Calculated properties

Within vdW-DF-cx, rhombohedral Al4 C2 Sn1 (space group R3m) is found to have a ΔH_f of 0.1 eV per atom.
hexagonal Ge1 Si1 (space group P6_3/mmc) was studied in r2SCAN+SOC (remark: doubtful: it includes the strain energy of another functional's geometry), where its ΔH_f equals 0.5 eV per atom.
BiSb3Pb4O14 (space group R-3m) was studied in PW91 (remark: doubtful: it includes the strain energy of another functional's geometry), where its ΔH_f equals -0.9 eV per atom.
tetragonal barium cobalt palladium arsenide (BaCoPdAs2) (space group I-4m2) was studied in PW91 (remark: not the ground state; doubtful: it includes the strain energy of another functional's geometry), where its ΔH_f equals -0.6 eV per atom.
Within WC, tetragonal Fe5Co2Pt2Ni intermetallic (space group P4/mmm) (remark: doubtful: it includes the strain energy of another functional's geometry) is found to have a ΔH_f of -0.1 eV per atom.
Within PBEsol, Pb2ZrHfO6 (space group P4/mmm) is found to have a ΔH_f of -2.5 eV per atom.
Within PBEsol, TaNbCN (space group R3m) is found to have a ΔH_f of -0.9 eV per atom.
Cr2WMoS8 (space group P3m1) was studied in r2SCAN+rVV10 (remark: doubtful: it includes the strain energy of another functional's geometry), where its ΔH_f equals -0.8 eV per atom.
orthorhombic CoCu intermetallic (space group Cmmm) was studied in PBEsol, where its ΔH_f equals 0.1 eV per atom.
Within r2SCAN, InGaAlAs3 (space group P63mc) is found to have a ΔH_f of -0.5 eV per atom.
TiTaCN (space group P3m1) was studied in PBEsol, where its ΔH_f equals -0.9 eV per atom.
monoclinic Se1 Te7 W1 Zr3 (space group Pm) was studied in optB88-vdW, where its ΔH_f equals -0.7 eV per atom.
Within MACE-MPA-0 (machine-learned potential), orthorhombic Ge1 Pb3 Sn2 (space group Imm2) is found to have a ΔH_f of 0.2 eV per atom.
Within PBEsol, monoclinic gold aluminum manganese oxide (AuAlMn3O8) (space group Cm) is found to have a ΔH_f of -1.6 eV per atom.
Within r2SCAN+rVV10, trigonal C1 N1 Zr2 (space group P3m1) (remark: doubtful: it includes the strain energy of another functional's geometry) is found to have a ΔH_f of -1.6 eV per atom.
orthorhombic Ge7 Si5 Sn2 (space group Imm2) (Imm2 ordered phase, 43% dissimilar pairs) was studied in r2SCAN, where its ΔH_f equals 0.1 eV per atom.
Within LDA, orthorhombic magnesium copper oxide (MgCuO2) (space group Amm2) (remark: doubtful: it includes the strain energy of another functional's geometry) is found to have a ΔH_f of -1.9 eV per atom.
tetragonal cesium iron chloride (Cs2FeCl4) (space group I4/mmm) was studied in LDA, where its ΔH_f equals -1.8 eV per atom.
monoclinic NiCu4Al5 intermetallic (space group C2/m) was studied in LDA (remark: doubtful: it includes the strain energy of another functional's geometry), where its ΔH_f equals -0.3 eV per atom.
trigonal Hg1 S2 Te2 Zn3 (space group P3m1) was studied in PBEsol, where its ΔH_f equals -0.4 eV per atom.
Within PET-MAD-S 1.6 (machine-learned potential), cryolite-type sodium hexafluoroyttrate is found to have a ΔH_f of -3.6 eV per atom.
Within r2SCAN, orthorhombic Hf1 O8 Si2 Sn1 (space group Cmmm) is found to have a ΔH_f of -2.7 eV per atom.
rhombohedral Al1 Ga1 In1 S6 Sc1 (space group R3) was studied in SevenNet-0 (machine-learned potential), where its ΔH_f equals -0.9 eV per atom.
Within r2SCAN, hexagonal cadmium zinc oxide (CdZnO2) (space group P-6m2) (remark: doubtful: it includes the strain energy of another functional's geometry) is found to have a ΔH_f of -1.3 eV per atom.